DFT results

| Crystal | Space group | Case | Theory | Remark | Result |
|---|---|---|---|---|---|
| clean (-111) face of ZrO2 in the monoclinic phase | - | O atom (bonded to C, and to Zr of the surface; O-C 1.19 Å, O-surface Zr 2.37 Å) of intact adsorbed CoCp(CO)2, adsorbed at an areal density of 0.75/nm² | r2SCAN+rVV10 | - | height above the topmost non-hydrogen atom of the adsorbate-free surface 0.8 Å |
| interstitially incorporated Mn in amorphous HfSiO4 | - | defect charge +2, ensemble average over cells | PBEsol on r2SCAN geometries | not checked against measurements; a learned potential made the glass | diffusion barrier for 10 Å of travel starting at the global-minimum site 1.55 eV |
| amorphous Al2O3 on an amorphous InGaZn4O7 substrate | - | O vacancy with added N (charge +1; 5.3 Å into the amorphous Al2O3 from the interface; nearest its centre are N at 0.0 Å, O at 1.5 Å and Al at 1.9 Å) in a stack | PBEsol on HSE06 geometries | atoms' shifts narrowly missed their lab check; one small model of the interface | initial-state contribution to the defect-induced O 1s binding-energy shift ΔE_B of an individual atom 2.8 Å from the defect center (algebraically lower of 2 distinct shifts at that distance) 0.20 eV; mean initial-state O 1s core-level shift (CLS) in binding energy due to the defect for 2 atoms at 2.8 Å from its centre (higher in value of 2 inequivalent sets there) 0.40 eV; initial-state contribution to the defect-induced O 1s binding-energy shift ΔE_B of an individual atom 2.9 Å from the defect center (algebraically lower of 2 distinct shifts at that distance) 0.25 eV; initial-state O 1s BE shift due to the defect for the atom with the higher of 2 distinct values 2.9 Å from its center 0.42 eV; initial-state Al 2p binding energy shift due to the defect, for a single atom 2.9 Å from the defect centre 0.35 eV; initial-state contribution to the defect-induced O 1s binding-energy shift ΔE_B of an individual atom 3.1 Å from the defect center (algebraically lower of 2 distinct shifts at that distance) 0.18 eV |
| interstitially incorporated Ge in amorphous W64B20N16 | - | starting positions at the largest voids, after relaxation, mean over sites | r2SCAN | a learned potential made the glass | Q_B(Ge) at the TS of the lowest-E_a hop -0.26 e; volume of the Bader basin of Ge at the easiest hop's saddle 15.4 Å3; magnetic moment of Ge at the saddle point of the lowest-barrier hop 0 Bohr magnetons; first-neighbor distance of Ge at the saddle of the hop with the lowest activation energy 2.26 Å |
| the reactant complex of the gas-phase ligand exchange Al(CH3)2Cl + SiH2I2 → Al(CH3)2I + SiH2ClI | - | singlet | PW6B95-D3(BJ)//ωB97X-D3(BJ) | not checked against measurements | 298 K enthalpy referenced to the isolated reactants -35.7 kJ/mol |
| aqueous [WOF4(OH)]²⁻ ion | - | octahedral, S = 1/2 | ωB97M-V/SMD//B3LYP-D4 with no outer waters | - | lowest W–F WBI 0.42; max Wiberg BO for W–F bonds 0.53; Wiberg bond index for W–O(oxido) 1.67; Wiberg index W_W–OH 0.67 |
| fourth intermediate in the aqueous cleavage of the B-N bond of B(NH2)2-NHB(NH2)2 (a cluster model of boron nitride) by acid hydrolysis with H3O⁺ | - | 3 further explicit waters, etchant at 1 mol/L, associative path; at this point: adduct | ωB97M-V/SMD//B3LYP-D4 | - | Wiberg bond order between the central B and the leaving N 0.69; IAO-derived charge of the boron center 0.83 e; leaving-nitrogen IAO charge -0.69 e; Wiberg bond order of the new B–O bond 0.97 |
| alpha-cristobalite SiO2 (101) surface carrying 4.9 × 10¹⁴ single silanols/cm² | - | band of the antisymmetric C-H stretch of CH3 bonded to N (the lower in wavenumber of 2 such; 7 modes per cell) at the reacting site after the step Mg-O-H* + Hf(NMe2)4 → Mg-O-Hf(NMe2)3* + HNMe2 (earlier: MgCp2 binds at O-H and loses Cp as CpH, then H2O replaces the grafted group's Cp with OH, releasing CpH), 1.6 nm² supercell | rev-vdW-DF2 | the product may have lower forms | bond length averaged over the stretching bonds 1.110 Å |
| barium-doped Hf0.5Zr0.5O2 in the polar Pca2_1 phase, Ba on 3.12% of cation sites with compensating V_O on 1.56% of O sites | - | (111) film, -2% biaxial strain, Zr16Hf15BaO63 SQS cell, homogeneous polarization switching with polar and spacer layers interchanged | PBEsol | not checked against measurements | polarisation switching barrier 48.5 meV per formula unit; energy difference between the reversed and initial states at fixed dopant positions 37.5 meV per formula unit; switched charge density along c divided by two (P_s) 51.0 μC/cm2 |
| an O vacancy near the interface of HfO2 on Ga-terminated GaAs(001) | - | 3.5 Å into the amorphous HfO2 from interface 2, the lower cation-terminated (001) face of GaAs against HfO2, at a site bonded to 2 Hf, Fermi level at the VBM of GaAs, against O2 molecules | r2SCAN | one site in one model; includes a wider rearrangement of the stack; the defect moves or rebonds away from this site; a lower structure may be missing; not checked against measurements | E^f (q = +2) 2.43 eV |
| reaction Ni(CH2CHCH2)(Cp)* → Ni(cyclo[CCHCHCHCH])(CH2CHCH2)* + H* on Al/Ni-terminated NiAl(110) precovered with 5.3 CH3 per nm² | - | 0.94 nm² surface supercell | RPBE//rev-vdW-DF2 | - | saddle-point energy with respect to the gaseous reactant 1.84 eV; ΔΔE_TS (covered − clean, each vs. gas phase) 0.34 eV |
| a-In–Ga–Zn–O with cation ratio In:Ga:Zn = 3:1:1 | - | Zn atom (with a share of the trapped electrons; neighbours O at 1.96 and 2.06 Å; nearest metal Zn at 2.51 Å; 1.87 Å from the defect) at an O vacancy with one H 2.1 Å away (charge -1; as H on metal; the missing O was bonded to 1 In and 3 Zn; the metals nearest to the vacant site are Zn at 1.6 Å, Zn at 1.9 Å, In at 2.0 Å, Zn at 2.7 Å and Zn at 3.3 Å) | HSE06 ΔSCF on r2SCAN geometries | not checked against measurements; a learned potential made the glass; it may ionize in a larger cell; metals trap two of the electrons, and in HSE06 such forms are almost never as stable as charge +1; without the cell's charged background, about 0.2 eV higher per unit of positive charge | Zn 2p core-level binding energy shift relative to the Zn average in the defect-free film 0.22 eV |
| the reaction Ir(C2H4)2(acac)* → Ir(C2H4)2* + acac* on Ir(111) precovered with 5.0 C2H5 per nm² | - | 1.61 nm² cell, acac: acetylacetonate | rev-vdW-DF2 | this method missed its lab check on clean surfaces' barriers; the barrier may be too high, as the path starts above the reactants' lowest state; DFT didn't follow the whole path; it binds differently on the clean surface | ΔΔE_TS (covered − clean, each vs. gas phase) 4.08 eV |
| the reactant complex of the gas-phase protolysis Al(C2H5)2(NH2) + NH3 → Al(C2H5)(NH2)2 + C2H6 | - | singlet | ωB97X-D3(BJ) | - | length of the Al–C bond that is cleaved in the reaction 1.98 Å; Mayer bond order of the reaction's scissile Al–C bond 0.99; length of the H–N bond that is cleaved in the reaction 1.02 Å; Mayer bond order of the reaction's scissile H–N bond 0.96; d(Al–N) for the bond formed by the reaction 2.08 Å; Mayer bond index of the Al-N bond that the reaction creates 0.48 |
| rhombohedral perovskite AlLaO3 | - | defect pair of a hydrogen interstitial and strontium substituting for lanthanum, ground-state configuration in each charge state | HSE06 | rough, as the host's stress is far from linear; the pair may not be bound; depends on the cell's size; not checked against measurements | pressure coefficient of the (0/-2) charge transition level with respect to the valence band edge 12 meV/GPa; rate of change with pressure of E_C − E_T for the (0/-2) level -22 meV/GPa |
| ZrSiO4 | I41/amd | P on Si's site next to a vacancy of Zr, charge 0, spin 1/2, about C1 symmetry, nucleus: Si with 4 O at 1.60 to 1.70 Å, 1.7 Å from the atom with the most spin | PBEsol on HSE06 geometries | this charge is never the stable one | integrated spin magnetization in the atom's Voronoi volume -0.005 electrons |
| reaction Ti(N(CH3)2)3(Cp)* → Ti(cyclo[CCHCHCHCH])(N(CH3)2)3* + H* on Si-terminated C54-TiSi2(111) precovered with 7.7 CH3 per nm² | - | 1.82 nm² surface supercell | RPBE//rev-vdW-DF2 | the barrier may be too high, as the path starts above the reactants' lowest state; the surface itself rearranges; the layer rearranges into a higher form than its reference, and a lower one may exist; the clean surface was searched harder than the layer; it binds differently on the clean surface | ΔΔE_TS (covered − clean, each vs. gas phase) 4.04 eV |
| AlTi2C | P63/mmc, no. 194 | niobium interstitial | r2SCAN | not checked against measurements; it pushes an atom of Ti off its site | solution energy of Nb relative to bulk Nb 2.19 eV |
| HfSiO4 | I41/amd, no. 141 | defect pair of a silicon-on-hafnium antisite and nitrogen substituting for oxygen, charge 0, spin 1/2, about Cs symmetry, nucleus: Si with 3 O at 1.63 to 1.64 Å and 1 N at 1.78 Å, 1.78 Å from the atom with the most spin | r2SCAN on HSE06 geometries | - | integrated spin magnetization in the atom's Voronoi volume 0.009 electrons |
| GaAs | F-43m, no. 216 | Ge-on-Ga substitution at the As-core perfect 60° dislocation, Burgers vector 1/2⟨110⟩, line along ⟨110⟩, glide plane (111), core structure: glide set, with a 5/7 ring and a single period, one defect per 16.0 Å of line | HSE06 on r2SCAN geometries | the same calculation in r2SCAN missed its lab check in Si; includes the potential of a charged line, which depends on the cell | segregation energy to the dislocation with E_F at VBM + 0.17 eV, sign chosen so that positive means attraction 0.46 eV; segregation energy to the dislocation with E_F at VBM + 1.08 eV, sign chosen so that positive means attraction 0.46 eV |
| AlN | - | defect pair of beryllium substituting for aluminum and boron substituting for aluminum, charge 0, spin 1/2, about C1 symmetry, nucleus: Al with 4 N at 1.87 to 1.95 Å, 1.95 Å from the atom with the most spin | DD-PBE0 on HSE06 geometries | - | ²⁷Al C_Q 5.53 MHz; integrated spin magnetization in the atom's Voronoi volume 0.000 electrons |
| reaction Ru(acac)3* + O* → Ru(acac)2* + CH3C(O)2CHC(CH3)O* on Ru(10-15) precovered with 5.9 O per nm² | - | 1.69 nm² cell, acac: acetylacetonate | RPBE//rev-vdW-DF2 | the layer rearranges into a higher form than its reference, and a lower one may exist; the search may have missed a lower arrangement of the layer; the barrier may be too low, as DFT didn't follow the whole path; DFT didn't follow the whole path | activation energy E_a (reference: reactants adsorbed separately) 2.04 eV |
| Cd | P63/mmc, no. 194 | (10-10) cleavage, cut across the 1.71 Å interlayer gap | PBEsol on rescaled r2SCAN geometries | not checked against measurements | rigid W_sep (both faces together, unrelaxed) 1.367 J m⁻²; maximum traction under rigid separation (estimated at the r2SCAN peak-traction opening) 9.16 GPa |
| interstitial H near the interface of HfO2/SiO2 on Si(001) | - | 1.3 Å into the amorphous SiO2 from interface 1, the upper (001) face of Si against SiO2, bonded to 1 Si at charge +1, bonded to 1 Si at charge -1, Fermi level at the VBM of Si, against H2 molecules | HSE06 | one site in one model; not checked against measurements | E^f (q = -1) 1.30 eV |